the reaction cyclo[C(CHC)CH(O)CHCCCH]* → cyclo[C(CH)CH(O)CHCCCH]* + C* on Ru(10-11)
functional: harmonic transition-state theory on rev-vdW-DF2
remark: this method missed its lab check on barriers
base-10 logarithm of the forward reaction rate constant in s⁻¹ at 200 °C: 1.9
base-10 logarithm of the forward reaction rate constant in s⁻¹ at 300 °C: 3.8
base-10 logarithm of the forward reaction rate constant in s⁻¹ at 400 °C: 5.2
300 °C reverse rate constant per site at unit coverages, log10(k/s⁻¹): 0.4

formation of cyclo[C(CH2CH3)CH2CH2CHCH]* and H* from cyclo[C(CH2CH3)CH2CH2CH2CH]* on the NiSi(111) facet with Ni/Si termination
functional: harmonic transition-state theory on rev-vdW-DF2
remark: this method missed its lab check on barriers
base-10 logarithm of the forward reaction rate constant in s⁻¹ at 200 °C: 1.9
base-10 logarithm of the forward reaction rate constant in s⁻¹ at 300 °C: 3.9
base-10 logarithm of the forward reaction rate constant in s⁻¹ at 400 °C: 5.3
300 °C reverse rate constant per site at unit coverages, log10(k/s⁻¹): -2.3
log10 of the reactive uptake coefficient per gas-surface collision at T = 300 °C: -1.0

bond scission of adsorbed BH2Br that gives BH2* and Br* on molybdenum (110)
functional: harmonic transition-state theory on RPBE//rev-vdW-DF2
remark: the saddle is mainly another motion than the bond's breaking
base-10 logarithm of the forward reaction rate constant in s⁻¹ at 200 °C: 11.7
base-10 logarithm of the forward reaction rate constant in s⁻¹ at 300 °C: 11.8
base-10 logarithm of the forward reaction rate constant in s⁻¹ at 400 °C: 11.9
300 °C reverse rate constant per site at unit coverages, log10(k/s⁻¹): 2.8
log10 of the reactive uptake coefficient per gas-surface collision at T = 300 °C: 0.0

the reaction SiH2Cl* → SiH2* + Cl* on Mo/Si-terminated tetragonal MoSi2(110)
functional: harmonic transition-state theory on RPBE//rev-vdW-DF2
base-10 logarithm of the forward reaction rate constant in s⁻¹ at 200 °C: 10.6
base-10 logarithm of the forward reaction rate constant in s⁻¹ at 300 °C: 10.9
base-10 logarithm of the forward reaction rate constant in s⁻¹ at 400 °C: 11.1
300 °C reverse rate constant per site at unit coverages, log10(k/s⁻¹): 7.4

reaction ScI3* + H* → ScI2* + HI* on Sc/Si-terminated ScSi(010) (axes c < a < b)
functional: harmonic transition-state theory on optB88-vdW//rev-vdW-DF2
remark: the same calculation in rev-vdW-DF2 missed its lab check on barriers; close to its periodic image, so may depend on the cell's size; no saddle, and the path may rise further
lg(kf/s⁻¹) at 200 °C, site-normalised, unit coverages: -17.3
lg(kf/s⁻¹) at 300 °C, site-normalised, unit coverages: -11.8
lg(kf/s⁻¹) at 400 °C, site-normalised, unit coverages: -7.8
300 °C reverse rate constant per site at unit coverages, log10(k/s⁻¹): 13.1

the reaction Al(CH3CH(CH2)CH3)(CH2CHCH2)* → Al(CH2CHCH2)* + CH3CH(CH2)CH3* on Al/Rh-terminated RhAl(110)
functional: harmonic transition-state theory on RPBE//rev-vdW-DF2
base-10 logarithm of the forward reaction rate constant in s⁻¹ at 200 °C: 3.1
base-10 logarithm of the forward reaction rate constant in s⁻¹ at 300 °C: 4.8
base-10 logarithm of the forward reaction rate constant in s⁻¹ at 400 °C: 6.0
300 °C reverse rate constant per site at unit coverages, log10(k/s⁻¹): 7.3

SiH2CH3_ads → SiHCH3_ads + H_ads on silicon-terminated TaSi2(10-12)
functional: harmonic transition-state theory on optB88-vdW//rev-vdW-DF2
remark: the same calculation in rev-vdW-DF2 missed its lab check on barriers; further bonds break past the saddle
base-10 logarithm of the forward reaction rate constant in s⁻¹ at 200 °C: 12.8
base-10 logarithm of the forward reaction rate constant in s⁻¹ at 300 °C: 12.9
base-10 logarithm of the forward reaction rate constant in s⁻¹ at 400 °C: 12.9

the reaction OSiO* → SiO* + O* on Rh(211)
functional: harmonic transition-state theory on rev-vdW-DF2
remark: this method missed its lab check on barriers
base-10 logarithm of the forward reaction rate constant in s⁻¹ at 200 °C: -1.7
base-10 logarithm of the forward reaction rate constant in s⁻¹ at 300 °C: 0.9
base-10 logarithm of the forward reaction rate constant in s⁻¹ at 400 °C: 2.7
300 °C reverse rate constant per site at unit coverages, log10(k/s⁻¹): 2.9

the reaction Zr(CH3NCH2)(N(CH3)2)* → Zr(N(CH3)2)* + CH3NCH2* on Si-terminated ZrSi2(021) (axes c < a < b)
functional: harmonic transition-state theory on r²SCAN+rVV10//rev-vdW-DF2
remark: the same calculation in rev-vdW-DF2 missed its lab check on barriers; the saddle has no imaginary mode on a rigid slab
base-10 logarithm of the forward reaction rate constant in s⁻¹ at 200 °C: 0.1
base-10 logarithm of the forward reaction rate constant in s⁻¹ at 300 °C: 2.4
base-10 logarithm of the forward reaction rate constant in s⁻¹ at 400 °C: 4.0
300 °C reverse rate constant per site at unit coverages, log10(k/s⁻¹): 3.2

TaNI4_ad + H_ad → TaNI3_ad + HI_ad on TaN(10-11) (ε phase, N-terminated)
functional: harmonic transition-state theory on r²SCAN+rVV10//rev-vdW-DF2
remark: the same calculation in rev-vdW-DF2 missed its lab check on barriers; only an estimate, as no saddle converged
lg(kf/s⁻¹) at 200 °C, site-normalised, unit coverages: -14.2
lg(kf/s⁻¹) at 300 °C, site-normalised, unit coverages: -9.3
lg(kf/s⁻¹) at 400 °C, site-normalised, unit coverages: -5.8
300 °C reverse rate constant per site at unit coverages, log10(k/s⁻¹): 1.8

reaction Cu(acac)2* → Cu(CH3C(O)CHC(CH2)O)(acac)* + H* on Al-terminated θ-CuAl2(001) precovered with 5.5 CH3 per nm², 1.83 nm² cell, acac: acetylacetonate
functional: harmonic transition-state theory on RPBE//rev-vdW-DF2
remark: a bond is so stretched that an adsorbate may be little more than its pieces; the layer rearranges into a higher form than its reference, and a lower one may exist; the surface itself rearranges; may be too fast, as any rise to the separated fragments isn't counted; the reactant is unbound in this method, so this means little
base-10 logarithm of the forward reaction rate constant in s⁻¹ at 200 °C: 2.4
base-10 logarithm of the forward reaction rate constant in s⁻¹ at 300 °C: 4.2
base-10 logarithm of the forward reaction rate constant in s⁻¹ at 400 °C: 5.5

reaction BN(C(CH3)(NCH(CH3)2))(CH(CH3)2)* → iPr-amd* + B* on Cu(111), iPr-amd: N,N'-diisopropylacetamidinate
functional: harmonic transition-state theory on rev-vdW-DF2
remark: this method missed its lab check on barriers
base-10 logarithm of the forward reaction rate constant in s⁻¹ at 200 °C: -10.0
base-10 logarithm of the forward reaction rate constant in s⁻¹ at 300 °C: -6.1
base-10 logarithm of the forward reaction rate constant in s⁻¹ at 400 °C: -3.3
300 °C reverse rate constant per site at unit coverages, log10(k/s⁻¹): 11.2

the reaction Nb(CH3)2* → Nb(CH3)* + CH3* on Si-terminated NbSi2(10-12)
functional: harmonic transition-state theory on optB88-vdW//rev-vdW-DF2
remark: the same calculation in rev-vdW-DF2 missed its lab check on barriers; a bond is so stretched that an adsorbate may be little more than its pieces
base-10 logarithm of the forward reaction rate constant in s⁻¹ at 200 °C: 12.6
base-10 logarithm of the forward reaction rate constant in s⁻¹ at 300 °C: 12.7
base-10 logarithm of the forward reaction rate constant in s⁻¹ at 400 °C: 12.8

AlI2* + NiCl2* → AlClI2* + NiCl* step on the (110) surface of NiAl with mixed Al/Ni termination
functional: harmonic transition-state theory on r²SCAN+rVV10//rev-vdW-DF2
remark: the same calculation in rev-vdW-DF2 missed its lab check on barriers; further bonds break past the saddle
lg(kf/s⁻¹) at 200 °C, site-normalised, unit coverages: 7.4
lg(kf/s⁻¹) at 300 °C, site-normalised, unit coverages: 8.3
lg(kf/s⁻¹) at 400 °C, site-normalised, unit coverages: 9.0

the reaction CC(O)O* → CO2* + C* on Ir(111)
functional: harmonic transition-state theory on r²SCAN+rVV10//rev-vdW-DF2
remark: the same calculation in rev-vdW-DF2 missed its lab check on barriers
base-10 logarithm of the forward reaction rate constant in s⁻¹ at 200 °C: 8.2
base-10 logarithm of the forward reaction rate constant in s⁻¹ at 300 °C: 9.2
base-10 logarithm of the forward reaction rate constant in s⁻¹ at 400 °C: 9.8
300 °C reverse rate constant per site at unit coverages, log10(k/s⁻¹): 4.6

Ti(CH3)Cl_ad → Ti(CH3)_ad + Cl_ad on TiSi2(021) (C49 phase, Si termination, axes b > c > a)
functional: harmonic transition-state theory on RPBE//rev-vdW-DF2
base-10 logarithm of the forward reaction rate constant in s⁻¹ at 200 °C: 7.2
base-10 logarithm of the forward reaction rate constant in s⁻¹ at 300 °C: 8.3
base-10 logarithm of the forward reaction rate constant in s⁻¹ at 400 °C: 9.0
300 °C reverse rate constant per site at unit coverages, log10(k/s⁻¹): 11.9

formation of cyclo[CCCHCHCCCHCH]* and H* from cyclo[CCCH2CHCCCHCH]* on the IrAl(110) facet with Al/Ir termination
functional: harmonic transition-state theory on r²SCAN+rVV10//rev-vdW-DF2
remark: the same calculation in rev-vdW-DF2 missed its lab check on barriers
base-10 logarithm of the forward reaction rate constant in s⁻¹ at 200 °C: 3.1
base-10 logarithm of the forward reaction rate constant in s⁻¹ at 300 °C: 4.9
base-10 logarithm of the forward reaction rate constant in s⁻¹ at 400 °C: 6.1
300 °C reverse rate constant per site at unit coverages, log10(k/s⁻¹): 1.7

reaction CoO(Cp)* → CoO* + (Cp)* on Co(0001)
functional: harmonic transition-state theory on optB88-vdW//rev-vdW-DF2
remark: the same calculation in rev-vdW-DF2 missed its lab check on barriers; the saddle has no imaginary mode on a rigid slab; the barrier may be far too high, as the path may not begin at the reactant's lowest pose
base-10 logarithm of the forward reaction rate constant in s⁻¹ at 200 °C: 4.4
base-10 logarithm of the forward reaction rate constant in s⁻¹ at 300 °C: 5.9
base-10 logarithm of the forward reaction rate constant in s⁻¹ at 400 °C: 7.0
300 °C reverse rate constant per site at unit coverages, log10(k/s⁻¹): 9.6

the reaction RhH* + H* → Rh* + H2* on Si-terminated MnP-type RhSi(011) (axes b < a < c)
functional: harmonic transition-state theory on r²SCAN+rVV10//rev-vdW-DF2
remark: the same calculation in rev-vdW-DF2 missed its lab check on barriers; the saddle is only one stage's, and another may be higher; DFT didn't follow the whole path
lg(kf/s⁻¹) at 200 °C, site-normalised, unit coverages: 2.4
lg(kf/s⁻¹) at 300 °C, site-normalised, unit coverages: 4.4
lg(kf/s⁻¹) at 400 °C, site-normalised, unit coverages: 5.8
300 °C reverse rate constant per site at unit coverages, log10(k/s⁻¹): 9.1

decomposition of adsorbed Al(N(CH3)2)Br2 to adsorbed AlBr2 and N(CH3)2 on aluminum-terminated Al3Ti(110)
functional: harmonic transition-state theory on RPBE//rev-vdW-DF2
base-10 logarithm of the forward reaction rate constant in s⁻¹ at 200 °C: 5.1
base-10 logarithm of the forward reaction rate constant in s⁻¹ at 300 °C: 6.6
base-10 logarithm of the forward reaction rate constant in s⁻¹ at 400 °C: 7.7
300 °C reverse rate constant per site at unit coverages, log10(k/s⁻¹): 7.1
log10 of the reactive uptake coefficient per gas-surface collision at T = 300 °C: -0.8

the reaction Hf(NH2)Cl* → Hf(NH)Cl* + H* on Hf/N-terminated HfN(100)
functional: harmonic transition-state theory on optB88-vdW//rev-vdW-DF2
remark: the same calculation in rev-vdW-DF2 missed its lab check on barriers; the program warned about an electronic state; the barrier may be too low, as DFT didn't follow the whole path
base-10 logarithm of the forward reaction rate constant in s⁻¹ at 200 °C: 5.5
base-10 logarithm of the forward reaction rate constant in s⁻¹ at 300 °C: 6.8
base-10 logarithm of the forward reaction rate constant in s⁻¹ at 400 °C: 7.8
300 °C reverse rate constant per site at unit coverages, log10(k/s⁻¹): 1.4

reaction AlH(CH3)2F* + TaF4* → Ta(CH3)F4* + AlH(CH3)F* on the Al-terminated Al3Ta(110) surface
functional: harmonic transition-state theory on r²SCAN+rVV10//rev-vdW-DF2
remark: the same calculation in rev-vdW-DF2 missed its lab check on barriers
lg(kf/s⁻¹) at 200 °C, site-normalised, unit coverages: -2.9
lg(kf/s⁻¹) at 300 °C, site-normalised, unit coverages: -0.6
lg(kf/s⁻¹) at 400 °C, site-normalised, unit coverages: 1.0
300 °C reverse rate constant per site at unit coverages, log10(k/s⁻¹): -1.2

ScBr2* + H* → ScBr* + HBr* on Al3Sc(111) (Al/Sc termination)
functional: harmonic transition-state theory on rev-vdW-DF2
remark: this method missed its lab check on barriers; no saddle was found on the path
lg(kf/s⁻¹) at 200 °C, site-normalised, unit coverages: -16.0
lg(kf/s⁻¹) at 300 °C, site-normalised, unit coverages: -10.6
lg(kf/s⁻¹) at 400 °C, site-normalised, unit coverages: -6.7
300 °C reverse rate constant per site at unit coverages, log10(k/s⁻¹): 12.3

elementary step CH2NH2* → CH2NH* + H* at the Al/Co-terminated (110) surface of CoAl
functional: harmonic transition-state theory on RPBE//rev-vdW-DF2
base-10 logarithm of the forward reaction rate constant in s⁻¹ at 200 °C: 4.6
base-10 logarithm of the forward reaction rate constant in s⁻¹ at 300 °C: 6.1
base-10 logarithm of the forward reaction rate constant in s⁻¹ at 400 °C: 7.2
300 °C reverse rate constant per site at unit coverages, log10(k/s⁻¹): -0.7